compound; space group; case; experimental value; functional; remark; result
CoO; I-4m2; -; -; LDA; -; net moment 0.00 μB per atom
Ge2Si; Pmn21; -; -; MACE-MPA-0 (machine-learned potential); -; volume 22.2 Å³ per atom
Cu2CrF5; C2/c; -; -; r²SCAN; -; net moment 0.38 μB per atom
ZrSnGe2O8; P2/m; -; -; PBEsol; -; volume 11.0 Å³ per atom
YGa3; Pm-3m; on the lattice of ScGa3; -; PET-OMAD-S (machine-learned potential); without LO-TO splitting; top optical phonon 253 cm⁻¹
Sc4In3N7; C2/m; +2% strain along [010], no Poisson relaxation; -; optB88-vdW; -; mean electron mass 0.91 electron masses
LiV2O4; Fd-3m; -; a = 8.236 Å (spinel, 200 K); r²SCAN; -; "lattice constant a 8.220 Å; density 4.133 g/cm³; mean distance to the nearest neighbour 1.940 Å; shortest distance from Li to its first shell of neighbours 1.926 Å; longest distance from Li to its first shell of neighbours 1.926 Å"
SnSi3; Fmm2; -; -; LDA; without LO-TO splitting; top optical phonon 487 cm⁻¹
2H-CuGaO2; P63/mmc; -; CuGaO2 (phase not stated): optical gap 3.6 eV (direct absorption edge, at F and L points); PBE+D4; -; calculated band gap 0.69 eV
CdZn5S5Te; P3m1; -; -; MACE-MPA-0 (machine-learned potential); -; "shear modulus (Hill average) 20.23 GPa; Young's modulus (Hill average) 54.27 GPa; elastic constant C11 84.70 GPa; elastic constant C12 42.31 GPa; elastic constant C13 37.26 GPa; elastic constant C33 114.4 GPa"
LiCrS2; C2/m; +1.6% biaxial strain in (001), no Poisson relaxation; -; MACE-MPA-0 (machine-learned potential); -; "energy relative to the unstrained cell 5.036 meV/atom; mean in-plane stress, positive in tension 3.104 GPa"
Pt3Ag; Cmmm; uniaxially strained by -0.5% along [001]; -; PBEsol; doubtful; mean Fermi velocity 4.615 10⁵ m/s
Cu3FeSi4; R3; under 7.5 GPa pressure; -; PBE; -; volume 11.9 Å³ per atom
ZnAl; Cm; (001)-plane biaxial strain: +1%; -; PBEsol; -; density of states within about 0.2 eV of the Fermi level 0.307 states/eV per atom
WMn2Sn; Fm-3m; +3.6% biaxial strain in (001), no Poisson relaxation; -; PBE; doubtful; density of states within about 0.2 eV of the Fermi level 0.351 states/eV per atom
Cr2HfCN2; P3m1; -; -; SevenNet-l3i5 (machine-learned potential); -; volume 9.9 Å³ per atom
In5Ga2Sb7; R3m; -; -; MACE-MPA-0 (machine-learned potential); -; "shear modulus (Hill average) 19.02 GPa; Young's modulus (Hill average) 49.70 GPa; elastic constant C11 73.65 GPa; elastic constant C12 29.41 GPa; elastic constant C13 24.24 GPa; elastic constant C33 81.30 GPa"
Sc2O2S; P63/mmc; +1.5% strain along [1-100], no Poisson relaxation; -; PBE; -; hole mass (harmonic mean over directions) 0.847 m_e
CoBiTe; P2/m; -; -; PBE; -; "lattice constant a 5.523 Å; lattice constant b 3.852 Å; lattice constant c 6.422 Å; density 9.632 g/cm³; mean distance to the nearest neighbour 2.584 Å; β of the conventional cell 93.56 °"
CaLaRu2O6; Fm-3m; -; -; PBE; -; energy of formation -1.85 eV per atom
CaLa2TiO6; P21/c; +1.5% strain along [010], no Poisson relaxation; -; PBEsol; -; "energy relative to the unstrained cell 1.862 meV/atom; uniaxial stress, positive in tension 3.341 GPa"
SnCdGe2N4; Cm; -; -; PBEsol; doubtful: the gap is so narrow that the bands may be inverted; hole mass (harmonic mean over directions) 0.748 m_e
CsTlIF2; Imm2; -; -; r2SCAN+D3(BJ); -; volume 30.3 Å³ per atom
Cs4V2S5; Cm; (010)-plane biaxial strain: -2.4%; -; PBE; -; largest spin moment on one atom 2.063 μB